Simulation summary

CsKSiF<sub>2</sub>Br<sub>2</sub>Cl<sub>2</sub> (#22) by DFT-HSE06 -> mean interatomic distance between potassium and its 12 nearest neighbouring atoms 3.631 angstrom